Relaxed structures from a DFT study of interstitial He at the Si core of the basal 30° Shockley partial in SiC (P63mc)

They can include metastable forms and reference structures, such as a clean host or a free molecule. Learned potentials proposed many of the starting structures, and made any amorphous part.

The defect in the dipole's cell (C448HeSi448, charge +1, net moment 1 μB), relaxed in r2SCAN:
897
Lattice="19.1785 -20.1684 -0.681 18.2296 20.1684 0.7312 0 0 12.3107" pbc="T T T"
Si 11.869 0.264 0.045
Si 20.818 -2.2 0.133
C 15.397 -0.33 0.086
C 17.273 -17.957 0.19
Si 20.837 -17.333 0.194
C 20.888 -15.443 0.247
C 20.898 -5.354 0.242
Si 19.105 -4.729 0.228
C 19.054 -2.834 0.158
C 24.44 -2.799 0.186
Si 15.492 -2.219 0.192
Si 26.223 -2.165 0.209
C 15.555 -15.434 0.283
Si 19.116 -14.809 0.258
C 19.142 -12.914 0.289
C 24.502 -12.928 0.313
Si 15.588 -12.286 0.323
Si 20.927 -12.291 0.29
C 15.593 -10.403 0.323
C 20.933 -10.399 0.301
Si 17.37 -9.772 0.3
Si 22.714 -9.766 0.323
C 17.363 -7.879 0.283
C 22.706 -7.863 0.317
Si 15.583 -7.26 0.297
Si 20.918 -7.246 0.283
C 15.563 -5.375 0.27
Si 13.782 -4.756 0.31
Si 24.474 -4.703 0.279
C 13.743 -2.863 0.274
Si 10.25 -2.318 0.336
C 13.807 -12.902 0.362
C 10.258 -10.39 0.425
C 26.288 -10.406 0.384
Si 12.038 -9.772 0.374
C 12.034 -7.892 0.355
Si 10.253 -7.284 0.416
Si 26.284 -7.223 0.394
C 10.25 -5.413 0.42
C 26.279 -5.313 0.364
Si 28.072 -9.774 0.451
C 28.067 -7.86 0.477
Si 8.479 -4.784 0.494
Si 29.9 -4.716 0.547
C 8.487 -2.907 0.534
C 31.676 -5.355 0.597
C 29.952 -2.814 0.617
Si 4.999 -2.222 0.649
Si 8.667 0.247 0.59
C 3.22 -2.845 0.664
Si 31.765 -2.197 0.694
C 5.074 -0.328 0.747
C 31.893 -0.3 0.842
Si 3.326 0.312 0.776
Si 35.426 0.321 0.836
Si 30.177 0.36 0.914
C 3.426 2.202 0.872
Si 7.051 2.786 0.937
C 8.848 2.114 0.988
C 30.217 2.249 1.028
Si 33.747 2.848 0.959
C 7.091 4.684 0.995
Si 5.304 5.336 0.963
Si 7.112 7.857 1.04
Si 28.501 2.973 1.145
Si 10.699 5.295 1.121
Si 32.023 5.38 1.066
C 10.691 7.21 1.123
C 28.491 4.821 1.162
Si 26.71 5.424 1.239
C 26.71 7.297 1.23
Si 12.473 7.85 1.205
Si 28.489 7.908 1.17
C 12.465 9.752 1.215
Si 24.926 10.401 1.226
C 24.929 12.28 1.221
Si 12.475 12.916 1.248
C 24.998 2.256 1.315
C 12.498 4.683 1.257
C 23.183 4.753 1.32
Si 16.077 5.349 1.326
Si 21.402 5.375 1.341
C 16.053 7.245 1.282
C 21.385 7.265 1.308
Si 17.828 7.876 1.303
Si 23.153 7.898 1.282
C 17.818 9.765 1.291
C 23.15 9.776 1.264
Si 14.25 10.387 1.261
Si 19.597 10.399 1.291
C 14.255 12.289 1.281
C 19.604 12.292 1.298
Si 17.828 12.914 1.307
Si 23.159 12.909 1.268
C 17.853 14.804 1.338
C 23.174 14.791 1.299
Si 16.083 15.436 1.338
Si 21.41 15.431 1.336
Si 25.077 0.366 1.44
C 14.342 2.189 1.421
C 19.708 2.215 1.425
Si 12.524 2.785 1.353
Si 17.917 2.837 1.425
Si 23.217 2.869 1.37
C 17.866 4.726 1.357
C 16.133 17.333 1.399
Si 17.925 17.963 1.416
C 23.357 -0.298 1.527
Si 19.807 0.321 1.533
C 18.004 19.858 1.494
C 18.061 -0.322 1.573
Si 14.452 0.298 1.599
C 19.933 -17.96 1.719
Si 18.171 -17.328 1.737
C 16.395 -2.846 1.731
C 21.734 -2.822 1.694
Si 18.15 -2.21 1.685
Si 23.503 -2.187 1.689
C 12.664 -0.352 1.693
C 18.217 -15.439 1.791
Si 16.451 -14.803 1.822
Si 21.794 -14.816 1.796
C 21.819 -12.917 1.827
Si 18.254 -12.289 1.833
Si 23.607 -12.297 1.849
C 18.261 -10.402 1.838
Si 20.04 -9.769 1.837
C 14.695 -7.88 1.845
C 20.031 -7.872 1.823
Si 18.248 -7.253 1.815
C 18.226 -5.365 1.779
C 23.582 -5.336 1.819
Si 16.441 -4.739 1.791
Si 21.781 -4.72 1.775
C 27.206 -2.734 1.824
Si 12.829 -2.234 1.806
C 16.472 -12.912 1.852
Si 12.927 -12.271 1.911
C 12.928 -10.397 1.904
C 23.61 -10.399 1.868
Si 14.704 -9.77 1.865
Si 25.394 -9.766 1.914
C 25.387 -7.854 1.922
Si 12.914 -7.265 1.881
Si 23.597 -7.235 1.861
C 12.895 -5.379 1.865
Si 11.114 -4.758 1.942
Si 27.19 -4.673 1.907
C 11.068 -2.832 1.949
Si 9.365 -9.772 1.973
C 9.363 -7.898 1.96
Si 7.589 -7.275 2.02
Si 28.966 -7.233 2.035
C 7.598 -5.401 2.044
C 28.976 -5.324 2.053
Si 5.839 -4.75 2.104
Si 7.665 -2.26 2.116
Si 29.043 -2.179 2.14
Si 32.585 -4.727 2.16
C 5.876 -2.857 2.162
C 32.637 -2.828 2.229
Si 2.349 -2.209 2.215
C 7.827 -0.368 2.194
Si 34.438 -2.203 2.267
C 2.42 -0.314 2.292
Si 0.67 0.318 2.315
Si 6.026 0.286 2.276
C 29.236 -0.288 2.422
C 34.526 -0.307 2.365
Si 32.776 0.332 2.401
C 6.126 2.174 2.443
Si 4.345 2.819 2.428
Si 27.617 0.551 2.497
C 32.852 2.221 2.495
C 4.395 4.712 2.486
Si 9.782 2.725 2.618
Si 31.108 2.873 2.566
C 9.792 4.644 2.624
C 31.129 4.755 2.612
Si 8.002 5.307 2.558
C 8.009 7.22 2.584
C 27.611 2.362 2.7
Si 29.376 5.424 2.691
C 29.378 7.297 2.7
Si 9.793 7.846 2.652
C 9.788 9.753 2.679
Si 11.57 10.388 2.745
Si 25.836 2.928 2.827
C 25.828 4.793 2.797
Si 13.396 5.328 2.798
Si 24.051 5.401 2.844
C 13.376 7.23 2.759
C 18.722 7.255 2.849
C 24.044 7.283 2.819
Si 15.155 7.864 2.81
Si 20.493 7.886 2.844
Si 25.817 7.907 2.775
C 15.145 9.758 2.806
C 20.486 9.77 2.828
C 25.816 9.778 2.756
Si 16.926 10.393 2.828
Si 22.262 10.403 2.808
C 11.57 12.297 2.772
C 16.932 12.29 2.841
C 22.268 12.29 2.809
Si 15.154 12.912 2.83
Si 20.496 12.915 2.838
C 11.608 2.135 2.895
C 22.356 2.23 2.927
Si 15.239 2.823 2.948
C 15.192 4.713 2.866
C 20.528 4.736 2.891
Si 18.744 5.361 2.888
C 15.179 14.806 2.862
C 20.517 14.801 2.869
Si 18.75 15.435 2.887
C 18.795 17.329 2.945
C 26.049 -0.256 3.007
Si 22.444 0.337 3.045
C 17.039 2.205 2.973
Si 20.573 2.849 2.95
C 15.405 -0.335 3.13
C 20.702 -0.312 3.089
Si 17.149 0.31 3.086
C 19.051 -2.834 3.238
Si 20.814 -2.201 3.212
C 17.273 -17.956 3.267
Si 20.839 -17.333 3.27
C 20.889 -15.443 3.325
Si 19.116 -14.809 3.335
C 15.564 -5.376 3.344
C 20.896 -5.354 3.32
Si 19.104 -4.73 3.307
C 13.744 -2.867 3.331
C 24.448 -2.79 3.263
Si 15.492 -2.223 3.256
Si 26.234 -2.141 3.291
Si 11.793 0.254 3.294
C 15.555 -15.433 3.36
C 13.808 -12.901 3.439
C 19.142 -12.914 3.367
C 24.5 -12.925 3.39
Si 15.588 -12.285 3.399
Si 20.927 -12.291 3.367
C 15.594 -10.403 3.398
C 20.933 -10.399 3.379
Si 12.038 -9.772 3.45
Si 17.371 -9.771 3.377
Si 22.714 -9.766 3.4
C 12.034 -7.892 3.432
C 17.363 -7.879 3.359
C 22.706 -7.864 3.395
Si 15.583 -7.261 3.374
Si 20.918 -7.246 3.361
C 26.282 -5.305 3.438
Si 13.783 -4.758 3.382
Si 24.477 -4.697 3.357
C 10.257 -10.388 3.503
C 26.288 -10.406 3.462
Si 28.071 -9.773 3.528
Si 10.253 -7.286 3.484
Si 26.285 -7.22 3.47
C 10.248 -5.416 3.49
C 28.067 -7.859 3.555
Si 8.477 -4.79 3.583
Si 29.894 -4.705 3.625
C 8.475 -2.917 3.645
Si 10.229 -2.317 3.596
C 31.672 -5.35 3.674
C 3.22 -2.845 3.736
C 29.933 -2.798 3.689
Si 5 -2.222 3.718
Si 31.75 -2.191 3.771
C 5.083 -0.327 3.791
Si 3.33 0.311 3.833
Si 8.594 0.261 3.84
C 31.85 -0.292 3.92
Si 35.428 0.322 3.914
C 3.429 2.201 3.947
Si 30.105 0.368 4.005
Si 7.037 2.801 4.022
Si 33.747 2.85 4.037
Si 5.301 5.341 4.042
C 8.813 2.137 4.084
C 30.204 2.248 4.102
C 7.083 4.694 4.074
Si 32.024 5.381 4.144
Si 7.112 7.857 4.117
C 10.219 -0.507 4.158
Si 28.481 2.944 4.231
C 28.486 4.808 4.238
Si 10.7 5.295 4.195
C 10.691 7.21 4.199
Si 28.488 7.911 4.247
C 12.504 4.687 4.329
Si 26.711 5.423 4.317
C 26.71 7.297 4.307
Si 12.474 7.85 4.282
C 12.465 9.752 4.293
C 23.15 9.777 4.341
Si 14.249 10.388 4.338
Si 24.926 10.402 4.303
C 24.93 12.282 4.298
Si 12.473 12.919 4.325
Si 23.159 12.91 4.344
C 24.993 2.262 4.388
Si 12.538 2.795 4.424
Si 23.216 2.87 4.445
C 17.865 4.725 4.435
C 23.181 4.755 4.397
Si 16.075 5.348 4.404
Si 21.401 5.376 4.418
C 16.052 7.244 4.36
C 21.384 7.266 4.385
Si 17.827 7.876 4.381
Si 23.152 7.9 4.36
C 17.818 9.765 4.369
Si 19.596 10.399 4.369
C 14.253 12.29 4.359
C 19.604 12.292 4.376
Si 17.828 12.914 4.385
C 17.853 14.804 4.417
C 23.174 14.792 4.372
Si 16.083 15.436 4.416
Si 21.411 15.431 4.411
Si 25.091 0.373 4.508
C 14.359 2.19 4.493
C 19.704 2.215 4.504
Si 17.913 2.835 4.503
C 16.134 17.332 4.477
Si 17.925 17.963 4.494
C 23.355 -0.29 4.587
Si 19.793 0.32 4.611
C 18.005 19.858 4.573
C 12.849 -0.367 4.75
C 18.041 -0.321 4.652
Si 14.538 0.297 4.661
C 19.935 -17.961 4.796
Si 18.172 -17.329 4.815
C 16.383 -2.843 4.809
C 21.733 -2.821 4.769
Si 18.142 -2.21 4.762
Si 23.501 -2.178 4.762
C 18.217 -15.44 4.869
Si 16.45 -14.803 4.9
Si 21.791 -14.812 4.874
C 16.471 -12.911 4.93
C 21.818 -12.915 4.905
Si 18.254 -12.289 4.91
Si 23.607 -12.296 4.928
C 18.26 -10.402 4.916
C 23.61 -10.398 4.946
Si 14.709 -9.775 4.943
Si 20.039 -9.769 4.915
C 14.706 -7.893 4.923
C 20.03 -7.873 4.901
Si 18.246 -7.253 4.893
Si 23.597 -7.235 4.937
C 12.929 -5.419 4.943
C 18.222 -5.364 4.857
C 23.582 -5.337 4.894
Si 16.436 -4.738 4.869
Si 21.782 -4.72 4.851
C 27.197 -2.734 4.9
Si 12.874 -2.261 4.88
Si 12.926 -12.27 4.988
C 12.929 -10.395 4.982
Si 25.394 -9.764 4.991
C 9.366 -7.89 5.039
C 25.388 -7.85 4.998
Si 12.931 -7.285 4.959
Si 11.154 -4.837 5.016
Si 27.188 -4.666 4.985
C 11.168 -3.009 5.019
Si 9.366 -9.768 5.051
Si 7.588 -7.277 5.099
Si 28.966 -7.23 5.112
C 7.59 -5.405 5.124
C 28.974 -5.321 5.129
Si 5.829 -4.756 5.182
Si 32.584 -4.725 5.236
C 5.844 -2.87 5.242
Si 7.602 -2.252 5.198
Si 29.021 -2.152 5.22
C 32.634 -2.826 5.301
Si 2.356 -2.209 5.292
Si 34.435 -2.202 5.341
C 7.615 -0.359 5.294
C 2.439 -0.314 5.369
C 34.523 -0.306 5.435
Si 0.678 0.317 5.392
Si 5.93 0.302 5.367
C 29.158 -0.259 5.499
Si 32.773 0.334 5.467
C 6.102 2.187 5.524
Si 4.335 2.831 5.508
C 32.849 2.223 5.568
Si 31.102 2.872 5.638
C 4.389 4.72 5.564
Si 8.004 5.308 5.635
Si 9.8 2.739 5.686
C 9.798 4.651 5.701
C 31.128 4.756 5.687
C 8.009 7.22 5.662
Si 9.794 7.846 5.73
C 27.589 2.381 5.766
Si 29.375 5.427 5.76
C 13.375 7.228 5.838
C 29.378 7.299 5.774
C 9.788 9.753 5.757
C 25.817 9.78 5.834
Si 11.57 10.389 5.823
C 11.57 12.299 5.849
C 10.245 -0.516 5.898
Si 25.832 2.937 5.896
C 15.19 4.712 5.947
C 25.821 4.802 5.874
Si 13.393 5.324 5.879
Si 24.048 5.405 5.92
C 18.722 7.255 5.926
C 24.042 7.286 5.896
Si 15.154 7.864 5.887
Si 20.493 7.886 5.922
Si 25.817 7.909 5.852
C 15.144 9.758 5.883
C 20.487 9.771 5.906
Si 16.925 10.393 5.906
Si 22.262 10.404 5.885
C 16.932 12.29 5.919
C 22.269 12.292 5.887
Si 15.153 12.913 5.907
Si 20.496 12.915 5.915
C 15.178 14.807 5.939
C 20.518 14.802 5.946
C 25.944 -0.283 6.039
C 11.639 2.153 5.954
C 22.357 2.23 6.005
Si 15.236 2.822 6.029
Si 20.574 2.849 6.028
C 20.528 4.736 5.969
Si 18.744 5.361 5.966
Si 18.751 15.436 5.965
C 18.799 17.33 6.022
Si 22.443 0.336 6.111
Si 27.585 0.562 6.108
C 17.037 2.205 6.056
C 15.397 -0.331 6.242
C 20.701 -0.313 6.162
Si 11.87 0.264 6.201
Si 17.146 0.311 6.185
C 17.271 -17.957 6.344
Si 20.837 -17.333 6.349
C 19.05 -2.835 6.312
C 24.43 -2.801 6.34
Si 15.492 -2.219 6.347
Si 20.812 -2.201 6.286
C 15.553 -15.433 6.438
C 20.888 -15.443 6.403
Si 19.116 -14.809 6.413
C 19.142 -12.914 6.444
Si 20.927 -12.291 6.445
C 17.363 -7.879 6.438
Si 20.918 -7.247 6.438
C 15.563 -5.375 6.426
C 20.896 -5.355 6.396
Si 19.103 -4.73 6.383
Si 24.471 -4.701 6.434
C 13.743 -2.863 6.43
Si 26.204 -2.14 6.352
C 13.806 -12.902 6.517
C 24.502 -12.928 6.468
Si 15.587 -12.286 6.478
C 15.593 -10.403 6.479
C 20.932 -10.399 6.457
C 26.289 -10.405 6.539
Si 12.038 -9.772 6.529
Si 17.37 -9.772 6.456
Si 22.714 -9.766 6.478
C 12.034 -7.892 6.51
C 22.706 -7.864 6.472
Si 15.583 -7.26 6.453
Si 26.284 -7.217 6.548
C 26.28 -5.302 6.516
Si 13.782 -4.756 6.465
Si 10.25 -2.318 6.491
C 10.258 -10.39 6.58
Si 28.071 -9.772 6.606
C 28.067 -7.857 6.632
Si 10.254 -7.284 6.571
C 10.25 -5.413 6.575
Si 8.479 -4.785 6.65
Si 29.895 -4.701 6.698
C 8.487 -2.907 6.689
Si 8.668 0.247 6.746
C 31.672 -5.35 6.751
C 3.22 -2.845 6.82
C 29.937 -2.798 6.757
Si 4.999 -2.222 6.804
Si 31.754 -2.191 6.843
C 5.074 -0.328 6.903
Si 3.326 0.312 6.931
C 31.877 -0.295 6.986
Si 35.422 0.322 6.989
C 3.426 2.202 7.027
Si 30.145 0.353 7.057
C 8.848 2.114 7.143
Si 7.051 2.786 7.092
Si 33.744 2.848 7.113
Si 5.304 5.336 7.119
C 30.203 2.249 7.173
C 7.091 4.684 7.15
Si 32.021 5.379 7.221
Si 7.113 7.857 7.195
Si 28.483 2.981 7.288
C 28.491 4.831 7.313
Si 10.699 5.295 7.276
C 10.691 7.21 7.278
Si 28.488 7.908 7.325
C 12.499 4.683 7.413
Si 26.709 5.427 7.392
C 16.053 7.245 7.438
C 26.709 7.3 7.384
Si 12.473 7.851 7.36
Si 23.152 7.899 7.438
C 12.465 9.753 7.371
C 17.818 9.765 7.447
C 23.15 9.777 7.419
Si 14.249 10.388 7.416
Si 19.597 10.399 7.446
Si 24.926 10.401 7.381
C 14.253 12.291 7.436
C 24.929 12.281 7.377
Si 12.473 12.921 7.403
Si 23.159 12.909 7.424
C 24.994 2.257 7.463
Si 12.525 2.785 7.508
Si 23.218 2.87 7.523
C 17.867 4.725 7.512
C 23.181 4.755 7.475
Si 16.077 5.349 7.482
Si 21.402 5.375 7.496
C 21.384 7.265 7.463
Si 17.828 7.876 7.458
C 19.603 12.292 7.454
Si 17.828 12.914 7.462
C 17.852 14.804 7.493
C 23.174 14.791 7.455
Si 16.082 15.437 7.493
Si 21.411 15.431 7.491
Si 25.047 0.358 7.577
C 14.342 2.189 7.577
C 19.708 2.215 7.583
Si 17.917 2.837 7.581
C 16.131 17.334 7.553
Si 17.924 17.963 7.571
C 18.001 19.859 7.647
C 18.062 -0.322 7.731
C 23.328 -0.299 7.673
Si 19.807 0.321 7.69
C 21.724 -2.825 7.847
Si 18.15 -2.211 7.84
Si 23.488 -2.185 7.837
C 12.665 -0.352 7.848
Si 14.453 0.298 7.755
C 19.932 -17.96 7.874
Si 18.17 -17.328 7.892
C 18.216 -15.439 7.947
C 18.226 -5.365 7.935
Si 16.441 -4.739 7.947
Si 21.779 -4.722 7.929
C 16.395 -2.846 7.886
Si 16.45 -14.804 7.976
Si 21.794 -14.816 7.951
C 16.472 -12.912 8.008
C 21.819 -12.917 7.982
Si 18.254 -12.289 7.988
Si 23.607 -12.296 8.005
C 18.261 -10.402 7.993
C 23.61 -10.398 8.023
Si 14.704 -9.77 8.02
Si 20.04 -9.769 7.992
C 14.695 -7.881 8.001
C 20.031 -7.872 7.979
Si 12.914 -7.265 8.037
Si 18.248 -7.253 7.971
Si 23.596 -7.236 8.015
C 12.895 -5.379 8.021
C 23.58 -5.339 7.973
C 27.204 -2.723 7.971
Si 12.829 -2.234 7.962
Si 12.926 -12.272 8.067
C 12.928 -10.397 8.06
Si 9.365 -9.773 8.128
Si 25.394 -9.765 8.068
C 9.363 -7.899 8.116
C 25.387 -7.851 8.075
Si 11.114 -4.758 8.098
Si 27.191 -4.663 8.06
C 11.068 -2.832 8.105
Si 7.59 -7.275 8.176
Si 28.966 -7.228 8.189
C 7.598 -5.401 8.199
C 28.975 -5.318 8.206
Si 5.839 -4.75 8.259
Si 32.582 -4.724 8.314
C 5.876 -2.857 8.318
Si 7.665 -2.26 8.271
Si 29.049 -2.157 8.294
C 7.827 -0.368 8.349
C 32.631 -2.824 8.381
Si 2.349 -2.209 8.37
Si 34.434 -2.202 8.42
C 2.419 -0.314 8.447
Si 6.026 0.286 8.431
C 34.522 -0.306 8.517
Si 0.668 0.318 8.469
Si 27.617 0.568 8.452
C 29.263 -0.277 8.593
Si 32.769 0.331 8.55
C 6.126 2.174 8.599
C 32.847 2.22 8.646
Si 4.345 2.819 8.584
C 4.395 4.712 8.642
Si 31.1 2.867 8.713
Si 8.002 5.307 8.713
C 8.009 7.22 8.739
Si 9.781 2.726 8.774
C 9.792 4.644 8.78
C 31.126 4.752 8.766
Si 29.373 5.422 8.845
Si 9.793 7.847 8.807
C 9.788 9.754 8.834
C 27.618 2.373 8.852
C 25.827 4.794 8.949
C 13.376 7.23 8.915
C 29.377 7.296 8.857
Si 25.817 7.906 8.93
C 25.816 9.778 8.912
Si 11.57 10.39 8.9
C 11.57 12.3 8.927
Si 25.849 2.926 8.971
C 15.192 4.713 9.021
C 20.529 4.736 9.047
Si 13.396 5.328 8.954
Si 18.745 5.361 9.044
Si 24.052 5.401 8.997
C 18.722 7.255 9.004
C 24.043 7.283 8.974
Si 15.155 7.865 8.965
Si 20.493 7.885 9
C 15.144 9.758 8.961
C 20.486 9.77 8.984
Si 16.926 10.394 8.983
Si 22.262 10.403 8.963
C 16.932 12.291 8.997
C 22.268 12.29 8.965
Si 15.153 12.914 8.985
Si 20.495 12.915 8.993
C 15.178 14.808 9.016
C 20.516 14.801 9.024
Si 18.75 15.435 9.042
C 26.021 -0.242 9.101
C 11.608 2.135 9.05
C 17.039 2.205 9.129
C 22.361 2.23 9.085
Si 15.239 2.823 9.104
Si 20.576 2.848 9.107
C 18.794 17.329 9.099
Si 17.151 0.31 9.243
Si 22.45 0.336 9.201
C 15.406 -0.335 9.286
C 20.706 -0.312 9.252
C 17.271 -17.957 9.422
Si 20.838 -17.334 9.425
C 19.052 -2.834 9.394
C 24.43 -2.798 9.41
Si 15.492 -2.223 9.413
Si 20.814 -2.201 9.368
Si 26.199 -2.145 9.417
Si 11.793 0.254 9.449
C 15.554 -15.434 9.515
C 20.889 -15.443 9.48
Si 19.116 -14.809 9.49
C 19.142 -12.914 9.522
C 24.5 -12.925 9.546
Si 20.927 -12.291 9.523
C 20.932 -10.399 9.534
Si 17.37 -9.772 9.533
C 17.363 -7.879 9.515
Si 15.583 -7.261 9.53
Si 20.918 -7.247 9.517
C 15.564 -5.376 9.5
C 20.896 -5.354 9.476
Si 13.783 -4.758 9.538
Si 19.104 -4.73 9.463
Si 24.473 -4.702 9.509
C 13.744 -2.867 9.487
C 13.807 -12.903 9.594
Si 15.588 -12.286 9.554
C 15.593 -10.403 9.553
C 26.289 -10.406 9.617
Si 12.038 -9.773 9.605
Si 22.714 -9.766 9.556
C 12.034 -7.892 9.587
C 22.706 -7.864 9.55
Si 10.253 -7.286 9.639
Si 26.284 -7.219 9.624
C 10.248 -5.416 9.646
C 26.28 -5.305 9.591
C 10.257 -10.39 9.659
Si 28.071 -9.772 9.683
C 28.067 -7.858 9.709
Si 8.477 -4.79 9.738
C 31.672 -5.35 9.83
Si 29.894 -4.705 9.781
C 8.475 -2.918 9.8
C 29.934 -2.799 9.849
Si 10.229 -2.317 9.752
C 3.22 -2.845 9.891
Si 5 -2.222 9.873
Si 31.753 -2.189 9.927
C 5.083 -0.327 9.946
Si 3.33 0.311 9.988
Si 8.594 0.261 9.995
C 31.867 -0.294 10.082
Si 35.426 0.321 10.068
Si 30.124 0.36 10.149
C 3.428 2.201 10.102
C 8.813 2.137 10.24
Si 7.037 2.801 10.177
Si 33.745 2.848 10.19
C 7.083 4.694 10.229
Si 5.301 5.341 10.197
He 27.764 -0.769 10.254
C 10.219 -0.507 10.314
C 30.212 2.243 10.261
Si 32.023 5.378 10.298
Si 7.112 7.857 10.273
Si 28.489 2.932 10.37
C 28.486 4.8 10.398
Si 10.7 5.295 10.351
C 10.691 7.21 10.354
Si 12.474 7.85 10.437
Si 28.487 7.909 10.404
C 12.465 9.752 10.448
C 25.007 2.266 10.543
C 12.504 4.687 10.484
Si 26.712 5.418 10.47
C 16.053 7.244 10.516
C 21.385 7.265 10.541
C 26.71 7.294 10.463
Si 17.828 7.875 10.536
Si 23.154 7.899 10.515
C 17.818 9.765 10.524
C 23.15 9.776 10.497
Si 14.249 10.388 10.494
Si 19.596 10.399 10.524
Si 24.926 10.401 10.458
C 14.253 12.29 10.514
C 19.603 12.292 10.532
C 24.929 12.282 10.453
Si 12.473 12.92 10.481
Si 17.828 12.914 10.54
Si 23.159 12.909 10.499
C 23.174 14.792 10.527
Si 25.124 0.383 10.637
C 14.359 2.19 10.648
Si 12.538 2.795 10.579
Si 23.224 2.87 10.6
C 17.865 4.724 10.591
C 23.185 4.754 10.553
Si 16.076 5.347 10.56
Si 21.404 5.375 10.573
C 17.853 14.804 10.572
Si 16.083 15.436 10.57
Si 21.411 15.431 10.566
C 16.132 17.333 10.631
Si 17.924 17.963 10.649
C 19.706 2.215 10.661
Si 17.915 2.835 10.659
C 18.003 19.858 10.728
C 18.045 -0.32 10.81
C 23.384 -0.291 10.752
Si 14.537 0.297 10.817
Si 19.799 0.32 10.77
C 21.737 -2.82 10.926
Si 18.144 -2.209 10.919
Si 23.506 -2.18 10.919
C 12.848 -0.367 10.905
C 19.935 -17.961 10.951
Si 18.171 -17.329 10.97
C 18.217 -15.44 11.024
Si 21.791 -14.812 11.03
Si 18.246 -7.253 11.048
C 18.223 -5.364 11.013
Si 16.436 -4.738 11.025
Si 21.783 -4.719 11.007
C 16.385 -2.843 10.965
Si 12.874 -2.261 11.035
Si 16.45 -14.804 11.054
C 16.471 -12.912 11.085
C 21.818 -12.915 11.06
Si 12.926 -12.272 11.144
Si 18.254 -12.289 11.066
Si 23.607 -12.296 11.083
C 12.929 -10.396 11.137
C 18.26 -10.402 11.071
C 23.61 -10.398 11.102
Si 14.708 -9.776 11.098
Si 20.039 -9.769 11.07
Si 25.394 -9.765 11.146
C 14.706 -7.894 11.078
C 20.03 -7.872 11.057
Si 12.931 -7.285 11.114
Si 23.598 -7.236 11.093
C 12.928 -5.419 11.098
C 23.583 -5.337 11.05
Si 27.185 -4.679 11.145
C 27.192 -2.767 11.066
Si 9.366 -9.769 11.206
C 9.365 -7.891 11.194
C 25.388 -7.851 11.153
Si 11.154 -4.837 11.172
C 11.168 -3.009 11.174
Si 7.588 -7.277 11.255
Si 28.967 -7.233 11.267
C 7.59 -5.405 11.279
C 28.975 -5.327 11.287
Si 5.829 -4.756 11.337
Si 32.585 -4.727 11.391
C 5.844 -2.87 11.397
Si 7.602 -2.252 11.353
Si 2.356 -2.209 11.447
Si 29.045 -2.186 11.403
C 7.615 -0.358 11.449
C 32.637 -2.828 11.458
Si 34.438 -2.203 11.497
C 2.438 -0.314 11.523
Si 0.677 0.317 11.547
Si 5.929 0.302 11.522
C 34.529 -0.307 11.594
Si 32.782 0.332 11.623
C 29.218 -0.261 11.703
C 6.101 2.187 11.679
C 32.853 2.22 11.726
Si 4.335 2.831 11.664
C 4.389 4.719 11.72
Si 9.8 2.739 11.841
Si 31.109 2.871 11.791
C 31.129 4.754 11.844
Si 8.004 5.308 11.79
C 8.009 7.22 11.817
C 27.604 2.36 11.941
C 9.798 4.651 11.856
Si 29.375 5.422 11.915
C 29.378 7.295 11.931
Si 9.794 7.846 11.885
C 9.788 9.753 11.912
C 25.827 4.794 12.031
Si 13.393 5.324 12.034
C 13.375 7.228 11.993
Si 15.154 7.864 12.043
Si 25.818 7.907 12.007
C 15.144 9.757 12.038
C 25.817 9.779 11.989
Si 11.571 10.388 11.978
Si 22.262 10.404 12.041
C 11.571 12.297 12.005
C 22.269 12.292 12.042
C 10.245 -0.516 12.053
C 11.639 2.153 12.11
Si 25.836 2.931 12.058
C 15.19 4.712 12.102
C 20.53 4.735 12.124
Si 18.745 5.361 12.121
Si 24.051 5.402 12.076
C 18.722 7.255 12.081
C 24.044 7.283 12.052
Si 20.494 7.885 12.077
C 20.487 9.77 12.061
Si 16.926 10.393 12.061
C 16.932 12.29 12.074
Si 15.154 12.912 12.063
Si 20.496 12.915 12.071
C 15.179 14.806 12.094
C 20.518 14.802 12.102
Si 18.751 15.436 12.12
C 26.013 -0.279 12.233
Si 27.644 0.558 12.212
C 17.037 2.206 12.211
C 22.363 2.229 12.16
Si 15.235 2.822 12.184
Si 20.577 2.848 12.183
C 18.798 17.331 12.177
C 20.715 -0.311 12.321
Si 17.145 0.311 12.34
Si 22.461 0.337 12.27
